First-principles data

compound, space group, method, result, expt.
RhSbS, Pca21, r²SCAN+rVV10, density 7.70 g/cm3; energy relative to the most stable decomposition products 5 meV per atom; cohesive energy per atom 4.59 eV per atom, "RhSbS (pyrite type, P213): density 7.79 g/cm³ (298 K, ordered, X-ray density)"
BiIn2O3F3, P21/c, r²SCAN+rVV10, density 7.58 g/cm3; energy relative to the most stable decomposition products 33 meV per atom; cohesive energy per atom 4.33 eV per atom, -
Sr3Pt2, "R-3, #148", r2SCAN, density 7.29 g/cm3; energy relative to the most stable decomposition products -13 meV per atom; cohesive energy per atom 4.16 eV per atom; density of states at the Fermi level 0.39 per eV per atom, -
HgInGaSe2S2, C2, r2SCAN, density 5.56 g/cm3; energy relative to the most stable decomposition products 18 meV per atom; cohesive energy per atom 3.00 eV per atom, -